- monoclinic ordered LaMo₀.₅W₀.₅N₃ (Pm, No. 6): r2SCAN (remark: doubtful: the cell and its end members may not have kept one structure) LaWN₃–LaMoN₃ mixing energy (Pmc21 endmembers as reference) 2.567 meV per atom